Computed values

perovskite cell of 8 BaTiO₃ units with co-substitution of 4 Ba by La and 4 Ti by Sc, Cc (No. 9), one stress-free SQS cell, pseudocubic setting with a ≤ b ≤ c by PBEsol on r2SCAN+rVV10 geometries (remark: this method missed its lab check) → optical permittivity along a 5.51, optical permittivity along b 5.51, optical permittivity along c 5.60
Zn_Hf defect near the interface between amorphous HfO₂ and the amorphous InGa₃Zn₂O₈ beneath it, 0.1 Å into the amorphous InGa3Zn2O8 from interface 1, at a site bonded to 6 O, Fermi level at the VBM of amorphous InGa3Zn2O8, against hcp Zn and hcp Hf by r2SCAN meta-GGA (remark: one site in one model; includes a wider rearrangement of the stack; not converged with the cell's size; its depth differs with its charge; not checked against measurements) → formation energy (charge -2) 10.47 eV
pristine tetragonal SrTiO₃(001) with SrO termination, etch step CH2F2(g) → CH2F (on 1 O and 1 Sr) + F (on 2 Sr), with the surface's Ti-O and Sr-O parted (CH2F2 breaking its C-F bond), 1.21 nm² surface cell by rev-vdW-DF2//r2SCAN+rVV10 (remark: not checked against measurements) → activation barrier (from the adsorbed state) 1.74 eV, transition-state energy (relative to the separated reactants) 1.27 eV, reverse barrier 3.54 eV
gaseous CoEt(CO)4⁺, doublet, cation of: tetracarbonyl(ethyl)cobalt by ωB97X-D3(BJ) → lowest Hirshfeld spin population on one carbonyl ligand 0.00, highest Hirshfeld spin population on one carbonyl ligand 0.03
the aqueous cleavage of the Si-O bond of Si(OH)3-OH by HF, 4 further explicit waters, etchant at 1 mol/L, associative path by B3LYP-D4/C-PCM (remark: this method missed its lab check) → Gibbs energy rise at 25 °C (between the two points that set ωB97M-V's barrier) 58.7 kJ/mol
amorphous Al₂O₃ with an amorphous HfO₂ overlayer, Hf atom (bonded to 1 H at 1.99 Å and 6 O at 2.09 to 2.20 Å; bonded to the added H; 1.4 Å into the amorphous HfO2 from the interface) at an O vacancy with added H (charge -1; 0.3 Å into the amorphous HfO2 from the interface) in a stack by r2SCAN ΔSCF on HSE06 geometries (remark: atoms' shifts narrowly missed their lab check; one small model of the interface; includes a wider rearrangement of the stack; the frozen core made Hf's shifts 21% too large in test molecules) → core-level Hf 4f binding-energy shift (relative to the same atom without the defect) -0.45 eV
GaN(0001):OH(0.75 ML)+H₂O(0.25 ML) on top Ga atoms, recoil ejection of Ga(OH) from the surface, whole Ga(OH) group kicked along the outward surface normal, 3 Ga–N bonds to the surface, group's Ga atom 2.34 Å below the topmost atom, 1.05 nm² cell, 0 K by r2SCAN molecular dynamics (remark: not checked against measurements; may be off, as the trajectory didn't conserve energy well; the threshold for a recoil of one of its atoms alone could be quite different) → threshold recoil energy 10.7 eV, ratio of the threshold recoil energy to the frozen-atom removal energy 1.48
bare monoclinic HfO2(-111), band of the symmetric C-H stretch of CH3 bonded to N (the higher in wavenumber of 2 such; 2 modes per cell) at the reacting site after the step SiMe2(NMe2)2 → SiMe2(NMe2)* + NMe2*, 1.3 nm² cell by DFT (PBEsol) (remark: the product may have lower forms) → mean length of the stretching bonds 1.107 Å
AlN(0001) surface with spectator H adatoms away from the reaction site, reaction C2H5* + H* → C2H6(g) (recombinative desorption) at two neighbouring top atoms (Al-C2H5 and Al-H), 0.75 ML H coverage, 1.00 nm² surface cell by r2SCAN+rVV10 (remark: the saddle covers only part of the step) → zero-point correction to the activation barrier -0.08 eV
pre-reaction complex of the gas-phase protolysis Hf(OH)F₃ + H₂O → Hf(OH)₂F₂ + HF, total electron spin 0 by ωB97X-D3(BJ) → Hf-F distance (bond that the reaction breaks) 1.94 Å, Hf-F Mayer bond order (bond that the reaction breaks) 0.88, H-O distance (bond that the reaction breaks) 0.97 Å, H-O Mayer bond order (bond that the reaction breaks) 0.96, Hf-O distance (bond that the reaction forms) 2.38 Å, Hf-O Mayer bond order (bond that the reaction forms) 0.29
amorphous Ga-Zn oxide (Ga:Zn = 1:1), Zn atom (bonded to 4 O; 3.16 Å from the defect) at interstitial H (charge -1; as H on metal; nearest metals Zn at 1.7 Å, Zn at 1.7 Å, Zn at 3.2 Å, Ga at 3.3 Å and Ga at 3.3 Å) by r2SCAN meta-GGA (remark: not checked against measurements; a learned potential made the glass; usually not the lowest form at this charge; without the cell's charged background, about 0.2 eV higher per unit of positive charge; with the core hole its sign may differ) → initial-state Zn 1s binding-energy shift (relative to its element's mean in the defect-free film) -0.10 eV, initial-state Zn 1s binding-energy shift (relative to the same atom without the defect) 0.02 eV
vitreous Y₂Si₂O₇, reaction Si-O + NH3 → Si-NH2 + H-O of one molecule with one Si-O bond, single site picked for low TS energy, d(Si–O) = 1.61 Å, attacked Si coordination 4 O, leaving O coordination 1 Si + 2 Y, angles to the bond at that O = 88°, 141° by transition-state theory on r2SCAN+rVV10 (remark: not checked against measurements; a learned potential made the glass; other bonds change too; the search is unsure in glasses with a metal; the highest of 2 saddles; the attacked bond doesn't fully break; no tunnelling or back reaction) → log10 of the rate per bond in s⁻¹ (in equilibrium with the gas at 1 bar, 400 °C) 1.8, log10 of the rate per bond in s⁻¹ (in equilibrium with the gas at 1 bar, 900 °C) 3.3
clean Ag(111), N atom (in H3N2; bonded to 2 H and N, and to Ag of the surface) of the adsorbed product of the step N2H4 → NHNH2* + H* (N2H4 dissociates at a bond to H), θ = 0.87 nm⁻² by r2SCAN on r2SCAN+rVV10 geometries (remark: the product may have lower forms) → Bader charge of N (ground state) -0.82 e, Bader charge of N (with the core hole, counting its charge) -0.95 e, adsorbate's gain of Bader electrons with the core hole (which overstates the charge transfer) 0.50
amorphous ternary oxide containing indium and zinc in a mole ratio of 1 to 5, pristine, quenched model 4 by LAK ΔSCF on r2SCAN geometries (remark: such values missed their lab check; a learned potential made the glass) → change in the mean binding-energy difference O 1s less In 3d (relative to crystalline In2O3) -0.13 eV, change in the mean binding-energy difference O 1s less Zn 2p (relative to crystalline ZnO) -0.41 eV
magnesium oxide (MgO) (Fm-3m), recoil event initiated on the magnesium sublattice, 184-atom simulation box at 0 K, individual trajectory at recoil energy 74 eV, 6 bonded O neighbours, impulse along [-1 -0.88 -0.23] at 42° to the direction towards one of them, Mg atom 2.9 Å forward along the recoil axis and 0.6 Å off it by r2SCAN molecular dynamics → distance of the struck atom from its site (at 386.51 fs) 2.87 Å
ordered AlSb₀.₅As₀.₅ (P-4m2), Cl interstitial defect, alloy with an ordered atomic arrangement by HSE06 hybrid DFT → distance from the Cl atom to its nearest neighbour, Al (charge +1) 2.26 Å, distance from the Cl atom to its nearest neighbour, Al (charge -1) 2.44 Å
the reaction NiCp(NO)* → Ni(Cp)* + NO* on Al/Ni-terminated NiAl(110) precovered with 2.1 CH3CH(CH2)CH3 per nm², 0.94 nm² cell by rev-vdW-DF2 (remark: this method missed its lab check on clean surfaces' barriers) → activation barrier from the adsorbed reactant 0.82 eV, energy of the transition state relative to the gas-phase reactant -1.49 eV, energy of the transition state less that on the clean surface, both relative to the gas 0.02 eV
subsurface interstitial H under the Si/Ti-terminated C54-TiSi2(131) surface, axes a < b < c, 1.4 H atoms/nm², most stable site up to 2.15 Å deep by r2SCAN+rVV10 on rescaled rev-vdW-DF2 geometries (remark: the same calculation in rev-vdW-DF2 missed its lab check on pure metals) → absorption energy (H taken from gaseous ½ H2, negative if exothermic) 0.41 eV, energy relative to H on the surface 0.71 eV
gas-phase dissociative ionization e⁻ + Ge(allyl)Me3 → Ge(allyl)Me2⁺ + CH3 + 2 e⁻ by CCSD(T)//ωB97X-D3(BJ) (remark: not checked against measurements) → thermochemical threshold energy at 0 K 9.53 eV
H-occupied O vacancy in amorphous In-Ge oxide with In:Ge = 5:1, mean over 7 sites with 4 In around the site, Fermi level at the conduction band minimum, against ½O2 and ½H2 by HSE06 hybrid DFT (remark: a learned potential made the glass; not checked against measurements; some of its traps are shallow in r2SCAN, and may ionise in a larger cell) → formation energy (charge -1) 4.81 eV
Si₃H₈* → SiH₃SiH₂SiH₂* + H* on Br-precovered, Si-terminated Mo₃Si(110) (7.4 Br/nm²), surface cell area 1.35 nm² by optB88-vdW//rev-vdW-DF2 (remark: the same calculation in rev-vdW-DF2 missed its lab check on clean surfaces' barriers; it may split as it lands; the layer rearranges into a higher form than its reference, and a lower one may exist; only an estimate, as no saddle converged) → activation barrier from the adsorbed reactant 1.35 eV
cation-codoped polar orthorhombic HfO₂ containing Sr (6.25% of cation sites) and W (6.25% of cation sites), stress-free, one SQS (Hf₂₈Sr₂W₂O₆₄), homogeneous switching, polar layers become spacers and spacers become polar by r2SCAN+rVV10 (remark: another path to the same state is lower) → volume per cation site (at the transition state) 35.35 Å³, calculated band gap (at the transition state) 3.21 eV
Hg-doped GaSb (F-43m, 5.5×10²⁰ cm⁻³, 3.12% of Ga sites substituted), non-SOC calculation, ordered array of charge-neutral dopants, undoped r2SCAN+rVV10 cell parameters by r2SCAN meta-GGA (remark: not checked against measurements) → Fermi level below the valence band edge 0.242 eV, Fermi level below the conduction band edge 0.683 eV
aqueous-phase hydrolysis of the Si-O linkage by water in the Si(OSiH₃)₂(OH)-OH cluster representing SiO₂, associative reaction in pure water with 3 more waters included explicitly by ωB97M-V/SMD//B3LYP-D4 (remark: this method missed its lab check) → Gibbs energy barrier at 25 °C (largest rise from the reactants or any minimum reached first) 89.9 kJ/mol, log10 of the Eyring rate per bond in s⁻¹ (25 °C, in pure water) -3.0
4H-silicon carbide, vanadium-on-Si substitution adjacent to a Mg-on-Si substitution, 4H polytype, charge +1, spin 1, on the hexagonal site of Si and the quasi-cubic site of Si, about Cs symmetry, nucleus: Si with 4 C at 1.86 to 1.89 Å, 1.86 Å from the atom with the most spin, mean of 2 alike by HSE06 hybrid DFT (remark: the isotropic part lacks core polarization) → principal ²⁹Si hyperfine value (smallest in size) 10.3 MHz, principal ²⁹Si hyperfine value (middle in size) 12.2 MHz, principal ²⁹Si hyperfine value (largest in size) 12.4 MHz
a shorted capacitor of wurtzite Al0.67Sc0.33N (0001) between Ti-ended TiN(111) electrodes, 8 cation planes thick, ordered alloy with zigzag chains of the rarer cation, rock-salt TiN strained to fit the film, abrupt single-domain model, with 1/3 N removed and 1/3 O added for each outermost cation at its top interface, polarized away from the top interface by TASK on r2SCAN+rVV10 geometries (remark: not checked against measurements; the electrode is strained by up to 5.6%) → out-of-plane electric field in the film (negative if it opposes the polarization) 8.5 MV/cm
gas-phase ligand-exchange reaction BBr(CH₂CH₃)₂ + Zn(C₂H₅)₂ → B(CH₂CH₃)₃ + Zn(C₂H₅)Br by PBE0-D3(BJ)//ωB97X-D3(BJ) (remark: not checked against measurements) → activation enthalpy at 298 K (from separated reactants, singlet path) -5.0 kJ/mol
inward N diffusion at Ru(10-10), N overlayer of areal density 4.3 nm⁻² (3 atoms per cell), most weakly held atom penetrating from its optimal site on the surface to its optimal site no more than 2.15 Å beneath it, remainder left adsorbed by RPBE on rescaled rev-vdW-DF2 geometries (remark: not checked against measurements) → overall barrier (without zero-point energy) 1.64 eV
amorphous ternary oxide containing indium and gallium in a mole ratio of 1 to 5, O atom (bonded to 3 Ga; 3.08 Å from the defect) at interstitial H (charge -1; as a hydroxyl; nearest metals Ga at 2.2 Å, Ga at 2.3 Å, Ga at 2.3 Å, Ga at 2.6 Å and Ga at 2.7 Å) by HSE06 on r2SCAN geometries (remark: such values missed their lab check; a learned potential made the glass; metals trap two of the electrons, and in HSE06 such forms are almost never as stable as charge +1; includes a lasting rearrangement of the glass) → quadrupole coupling C_Q of ¹⁷O 4.31 MHz
non-crystalline In–Ga–Zn oxide with [In]:[Ga]:[Zn] = 2:3:1, O atom (bonded to 3 In and 1 Ga; 2.79 Å from the defect) at an O vacancy with one H 3.4 Å away (charge -1; as H on metal; the missing O was bonded to 2 In, 1 Ga and 1 Zn; the metals nearest to the vacant site are In at 1.5 Å, In at 1.8 Å, In at 2.6 Å, In at 2.8 Å and Ga at 3.4 Å) by HSE06 on r2SCAN geometries (remark: such values missed their lab check; a learned potential made the glass; metals trap two of the electrons, and in HSE06 such forms are almost never as stable as charge +1) → quadrupole coupling C_Q of ¹⁷O -3.62 MHz
a-SiCN:H with 21 at.% H (modeled as Si₄₆N₃₂C₂₆H₂₈), one Xe atom, at one cell's bottleneck, in a ring of 10 Si, 6 C and 4 N atoms, centred 1.83 Å from the nearest atom of the undisturbed glass, closest contact Xe to H 2.49 Å by transition-state theory on r2SCAN+rVV10 (remark: not checked against measurements; the glass is a bond-switching model; uncertain by an order of magnitude or more; a real film may be far more permeable) → log10 of the permeability in mol/(m s Pa) (that cell's, dilute gas, 25 °C) -42.1, log10 of the permeability in mol/(m s Pa) (that cell's, dilute gas, 200 °C) -31.8, log10 of the permeability in mol/(m s Pa) (that cell's, dilute gas, 400 °C) -26.6
hafnium carbide (HfC) (Fm-3m), V_C–B complex, B neighboring 6 Hf, incl. C vacancy formation, μ_B from B₂H₆ with H₂ as product, μ_C from pure C by r2SCAN meta-GGA (remark: not checked against measurements) → solution energy (without zero-point energy) 1.61 eV, solution energy (with zero-point energy) 1.28 eV